Simulation summary

- hydroxylated α-Al2O3(0001) with 15.3 bridging OH/nm², reaction O-H* + O-Si(SiCl3)Cl2* → (O)2Si(SiCl3)Cl* + HCl (later ligand exchange; following O-H* + Si2Cl6 → O-Si(SiCl3)Cl2* + HCl; the grafted Si is bonded to one O and two OH of the surface; SiCl3 = trichlorosilyl), in-plane supercell area 1.37 nm²: rev-vdW-DF2//r2SCAN+rVV10 (remark: not checked against measurements) reaction energy (to the separated products, at the best site found) 0.63 eV
- Sb adatom on bare TiN(111), Ti-terminated: transition-state theory on rev-vdW-DF2 (remark: the same calculation in r2SCAN+rVV10 missed its lab check on barriers; the search for paths was incomplete; the program warned about an electronic state; only a scale, as the barrier is under 3 kT) rate per path of hopping in the easiest direction (100 °C) 8.3e+10 s⁻¹, rate per path of hopping in the easiest direction (250 °C) 1.8e+11 s⁻¹, rate per path of hopping in the easiest direction (400 °C) 2.8e+11 s⁻¹
- reaction Ta((CH3)3CN)(N(CH3)2)N* + H* → Ta((CH3)3CN)N* + HN(CH3)2* on N-terminated ε-TaN(10-11): rev-vdW-DF2 (remark: the saddle is only one stage's, and another may be higher; DFT didn't follow the whole path) Ta-N distance in the transition state (breaking bond) 3.43 Å, N-H distance in the transition state (forming bond) 1.03 Å, magnitude of the transition state's imaginary frequency (rigid slab) 175 cm-1, net Bader charge on the adsorbate in the transition state -0.45 e, zero-point correction to the forward barrier 0.11 eV
- SiH2I2 on NiSi(111) (Ni/Si termination) precovered by N,N′-diisopropylacetamidinate at 1.3 per nm², 1.54 nm² cell, iPr-amd: N,N'-diisopropylacetamidinate: RPBE//rev-vdW-DF2 (remark: the same calculation in rev-vdW-DF2 missed its lab check on clean surfaces; an adsorbed state may be short-lived; the clean surface's cell may differ in width; it binds differently on the clean surface) change in adsorption energy from the clean surface (positive if weaker) 0.14 eV
- amorphous multicomponent oxide with In, Ga and Zn cations in a mole ratio of 1:1:4, Zn atom (bonded to 5 O at 1.97 to 2.48 Å), melt-quench model no. 6, without defects: HSE06 on r2SCAN geometries (remark: such values missed their lab check; a learned potential made the glass) quadrupole coupling C_Q of ⁶⁷Zn -19.0 MHz
- fluorinated (-111) surface of monoclinic HfO2 with 18.3 F atoms per nm², F atom (in a molecule with no bond to the surface; bonded to Cl; F-Cl 1.63 Å) of intact adsorbed ClF3, adsorbed at an areal density of 0.76/nm²: r2SCAN+rVV10 (remark: the surface is metastable, as it has a lower form; partly dissociated, with a bond stretched by over 18%; a bond of the surface opens) height above the adsorbate-free surface's top heavy atom 2.4 Å
- O vacancy near an interface of the HfO2/SiO2/Si(110) stack, 0.1 Å into the amorphous HfO2 from interface 2, the first interface of SiO2 with HfO2, at a site bonded to 2 Hf + 1 Si: HISS (remark: one site in one model; a nearby site is lower; a lower state of another sort isn't counted; a lower structure may be missing; the same calculation in HSE06 missed its lab check) transition level above valence band of Si (+2/+1) 0.53 eV
- orthorhombic Pmc2₁ MgZnO2 with Sb at 1.3×10²¹ cm⁻³ on 6.25% of Zn sites, chemically ordered alloy, supercell of neutral dopants, lattice constants from undoped r2SCAN, m dopant site, SOC not included: HSE06 on r2SCAN geometries (remark: not checked against measurements; another form is close in energy, and other methods may prefer it) mean energy of the lowest Sb p level in the conduction band (above the valence band edge) 5.42 eV, bottom of the lowest Sb p level in the conduction band (above the valence band edge) 5.16 eV, top of the lowest Sb p level in the conduction band (above the valence band edge) 5.69 eV, filling of the lowest Sb p level in the conduction band 0.0 %, share on Sb of the lowest Sb p level in the conduction band 43 %
- 6-atom rhenium nucleus on the surface of monolayer MoTe2, putative global minimum, unreacted with the surface: PBEsol (remark: the same calculation in r2SCAN+rVV10 missed its lab check; rests on an intact structure that is metastable against reacting with the surface) energy per atom relative to the bulk metal 3.14 eV, binding energy per atom against free atoms (positive if bound) 5.65 eV, energy to split into adsorbed clusters of 4 and 2 atoms 6.58 eV, energy to split into adsorbed clusters of 3 and 3 atoms 7.18 eV
- nitrided SiO2 on the polar faces of 4H-SiC, C atom (bonded to 4 Si at 1.88 to 1.91 Å; 2.8 Å from the defect's centre; 1.3 Å into the 4H-SiC from the interface at the Si face (0001) of 4H-SiC) at interstitial H (charge 0; spin moment 1 μB; 1.5 Å into the amorphous SiO2 from the interface at the Si face (0001) of 4H-SiC) in a stack: HSE06 (remark: one small model of the interface; includes a wider rearrangement of the stack; atoms move off their sites) intrinsic-atomic-orbital (IAO) charge of C (ground state) -1.04 e
- cubic tungsten mononitride (WN) (space group Pm-3m), Ca_W: r2SCAN Bader charge of Ca 1.29 e, magnetic moment of Ca 0 μB, relaxation volume 7.2 Å³, shortest Ca-N distance 2.20 Å
- cubic boron nitride (BN) (space group F-43m), Ni_B, q = +1, S = 1, approx. Cs point group: r2SCAN on HSE06 geometries net spin on all the B atoms 0.04 electrons, net spin on all the N atoms 0.76 electrons, net spin on all the Ni atoms 1.21 electrons
- bulk InSb (F-43m) in which 3.12% of the indium sites are occupied by tin (impurity density 4.5×10²⁰ cm⁻³), periodic dopant array, charge state q = 0, cell fixed to the undoped r2SCAN+rVV10 lattice, no SOC: r2SCAN (remark: not checked against measurements) number of free electrons per dopant 1
- an extra W atom in amorphous LaAlO3, charge +3, Fermi level at mid-gap, mean over cells' lowest sites: DD-PBE0 on r2SCAN geometries (remark: not checked against measurements; a learned potential made the glass) solution energy (against a free W atom) -6.17 eV
- As vacancy with added N near the interface of Al2O3 on In0.5Ga0.5As(001) terminated by arsenic, 1.1 Å deep in In0.5Ga0.5As, interface 1, top As-terminated In0.5Ga0.5As(001)/Al2O3 interface: HISS (remark: one site in one model; shallow levels aren't counted) stable charge across the gap of In0.5Ga0.5As 0.00 e
- oxidation of the Si-Si bond of Si(OH)F-Si by H2O2 with HCl in water, on an edge of a ten-atom silicon cage capped with H as on a (100) face (cluster model), 3 extra explicit H2O, preassociated etchant at 1 mol/L, multistep oxidation: LC-ωPBE-D3(BJ)/SMD//B3LYP-D4 (remark: this method missed its lab check; the change with temperature is unreliable) log10 of the Eyring rate per bond in s⁻¹ (80 °C, 1 mol/L of preassociated etchant) -1.4
- α-AlF3(01-12) carrying one AlF3 adspecies, ligand transfer F* + TiCl4 → Cl* + TiFCl3, which hands Cl to the added Al atom (originally bonded to 5 F; already with 1 Cl in place of as many F), 1.92 nm² slab cell: RPBE//r2SCAN+rVV10 (remark: r2SCAN+rVV10 missed its lab check on barriers; a higher saddle may lie on the way; a lower path may exist; the barrier may be largely the molecule's release from another site) activation barrier (from the adsorbed state) 1.18 eV, transition-state energy (relative to the separated reactants) 1.22 eV, reverse barrier (from the adsorbed products) 1.36 eV, overall barrier (largest rise from any state to a later one, desorption included) 1.22 eV
- a-In-Zn-O (cation ratio In:Zn = 2:1), O atom (neighbours In at 2.07 Å (which has 5 O), In at 2.10 Å (5 O), In at 2.13 Å (5 O); 2.63 Å from the defect) at an O vacancy (charge 0; the missing O was bonded to 3 In and 1 Zn; nearest metals In at 1.6 Å, In at 2.1 Å, In at 2.4 Å, Zn at 2.7 Å and In at 3.7 Å), 1 eV line broadening, absolute energy scale set by the measured peak of ZnO: r2SCAN with half a core hole (remark: not checked against measurements; a learned potential made the glass; it may ionize in a larger cell) peak cross-section of the O K-edge absorption (1st of 6 peaks) 1.01 Mb, peak cross-section of the O K-edge absorption (2nd of 6 peaks) 0.78 Mb, peak cross-section of the O K-edge absorption (3rd of 6 peaks) 0.80 Mb, peak cross-section of the O K-edge absorption (4th of 6 peaks) 0.81 Mb, peak cross-section of the O K-edge absorption (5th of 6 peaks) 0.40 Mb, peak cross-section of the O K-edge absorption (6th of 6 peaks) 0.45 Mb
- bare (010)-oriented β-Ga2O3 surface, surface Ga atom (bonded to 3 O, and to Cl of the adsorbate; 0.2 Å below the adsorbate-free surface's top heavy atom) beside intact adsorbed SiMe3Cl, adsorbed at an areal density of 0.73/nm²: r2SCAN ΔSCF on r2SCAN+rVV10 geometries (remark: its lab check passed, but had no case like this; the surface is metastable, as it has a lower form; at best metastable, as a reacted form is lower) core-level Ga 2p3/2 binding-energy shift (relative to the substrate's own line) 0.24 eV, initial-state part of the Ga 2p3/2 shift (relative to the substrate's own line) 0.37 eV, final-state (screening) part of the Ga 2p3/2 shift (relative to the substrate's own line) -0.13 eV
- amorphous InGaZnO4 (a-InGaZnO4), O atom (bonded to 2 In and 1 Ga; 3.81 Å from the defect) at an O vacancy with one H 2.2 Å away (charge -1; as H on metal; the missing O was bonded to 1 Ga and 2 Zn; the metals nearest to the vacant site are Zn at 1.6 Å, Ga at 1.7 Å, Zn at 1.7 Å, Zn at 2.7 Å and Zn at 3.3 Å): r2SCAN (remark: such values missed their lab check; a learned potential made the glass; it may ionize in a larger cell; metals trap two of the electrons, and in HSE06 such forms are almost never as stable as charge +1) quadrupole coupling C_Q of ¹⁷O 4.83 MHz, field-gradient asymmetry η 0.50
- t-phase HfO2 (P42/nmc) with 6.25% Tb (cation-site basis) and 1.56% compensating O vacancies (O-site basis), no applied stress, one SQS realization with cell contents Hf30Tb2O63: PBEsol (remark: not checked against measurements) mean optical permittivity 5.14
- a-In-Zn-O (cation ratio In:Zn = 1:5), Zn atom (with a share of the trapped electrons; neighbours O at 1.98 and 1.99 Å; nearest metal Zn at 2.36 Å; 1.65 Å from the defect) at an O vacancy (charge 0; the missing O was bonded to 1 In and 3 Zn; nearest metals Zn at 1.6 Å, Zn at 2.1 Å, Zn at 2.3 Å, In at 2.6 Å and Zn at 3.3 Å): HSE06 ΔSCF on r2SCAN geometries (remark: not checked against measurements; a learned potential made the glass) core-level Zn 2p binding-energy shift (relative to its element's mean in the defect-free film) 0.54 eV
- isolated Sn adatom at the A-type step (square microfacet) of Cu(111): RPBE energy at the step's foot relative to the terrace -0.723 eV
- monoclinic ZrO2 (space group P21/c), F on O's site, on the O site with 3 Zr neighbours at a mean 2.09 Å, net spin 0 μB at charge +1 and 1 μB at charge 0: HISS (remark: the host also self-traps holes; such values missed their lab check) vertical emission energy if radiative (hole capture at charge 0) 4.86 eV
- wurtzite gallium(III) nitride, (In_Ga + B_Ga) complex, charge 0, C1 symmetry, local vibrational mode: the highest of 7 found about its light atoms: r2SCAN (remark: the defect has a further local mode, which wasn't calculated; may lie within the host's longitudinal optical band) harmonic wavenumber 783 cm-1, harmonic wavenumber (¹⁰B in place of ¹¹B at the defect's B) 803 cm-1
- gaseous Ru(allyl)2(CO)2, name: bis(allyl)dicarbonylruthenium: G0W0@ωB97X-D3(BJ)//ωB97X-D3(BJ) (remark: not checked against measurements) binding energy of occupied level 13 (counted from the highest, with levels of like energy grouped) 16.6 eV, binding energy of occupied level 14 (counted from the highest, with levels of like energy grouped) 18.4 eV, binding energy of occupied level 15 (counted from the highest, with levels of like energy grouped) 18.5 eV, binding energy of occupied level 16 (counted from the highest, with levels of like energy grouped) 18.8 eV, binding energy of occupied level 17 (counted from the highest, with levels of like energy grouped) 18.8 eV, binding energy of occupied level 18 (counted from the highest, with levels of like energy grouped) 21.7 eV
- 4H-silicon carbide, (Sc_Si + Cl_C) complex, 4H polytype, charge -1, spin 1/2, on the hexagonal site of C and the quasi-cubic site of Si, about C1 symmetry, nucleus: Sc with 3 C at 2.06 to 2.14 Å and 1 Cl at 2.33 Å, part of the defect, 3.7 Å from the atom with the most spin: r2SCAN on HSE06 geometries (remark: transition-metal guests' couplings missed their lab check) isotropic ⁴⁵Sc hyperfine coupling a 0.17 MHz, axial ⁴⁵Sc hyperfine coupling b (A∥ = a + 2b) 0.66 MHz
- CF_ads on iridium (100): rev-vdW-DF2 shortest bond from adsorbate C to surface Ir 2.17 Å, C-F bond length within the adsorbate 1.35 Å
- a-Ta2O5 functionalized with OH at 4.7 groups/nm², Cl atom (in Cl3Ti; bonded to Ti; accepting an H bond from O; one of 3 alike) of the adsorbed product of the step O-H* + TiCl4 → O-TiCl3* + HCl, adsorbed at an areal density of 0.79/nm²: r2SCAN on r2SCAN+rVV10 geometries (remark: one small patch, and a learned potential made the glass; the surface is metastable, as it has a lower form; the product may have lower forms) Bader charge of Cl (ground state) -0.58 e, Bader charge of Cl (with the core hole, counting its charge) 0.07 e, adsorbate's gain of Bader electrons with the core hole (which overstates the charge transfer) 0.23, range of the initial-state Cl 2p3/2 shifts over the like atoms (highest less lowest) 0.45 eV
- tetragonal tin (Sn) (space group I41/amd), β-Sn structure, uniaxial tension along [001], other stress components relaxed: r2SCAN (remark: past the first instability in r2SCAN) lowest phonon frequency (over a small supercell's wavevectors without the translations, negative if imaginary, at 5% tensile strain) -0.28 THz, lowest phonon frequency (over a small supercell's wavevectors without the translations, negative if imaginary, at 7.5% tensile strain) -1.25 THz, lowest phonon frequency (over a small supercell's wavevectors without the translations, negative if imaginary, at 12.5% tensile strain) -1.77 THz
- HCl* → Cl* + H* bond scission on Si-terminated NbSi2 (10-12) pre-covered with 9.1 Cl nm⁻², slab cell with a surface area of 1.53 nm²: optB88-vdW//rev-vdW-DF2 (remark: not checked against measurements; the surface itself rearranges; the layer rearranges into a lower form than its reference; the layer rearranges into a higher form than its reference, and a lower one may exist; the layer has a lower arrangement that the search missed; the search may have missed a lower arrangement of the layer; may include a further rebuilding of the surface) reaction energy (each species adsorbed separately) -1.24 eV
- cubic gold (Au) (space group Fm-3m), Ti diffusion by exchange with a vacancy, occupying the Au lattice site, associated with a missing Au atom: r2SCAN (remark: not checked against measurements; sensitive to the numerical settings) migration barrier (in all three dimensions) 1.02 eV, top of the highest hop in which the guest moves (above the lowest guest-vacancy pair) 1.02 eV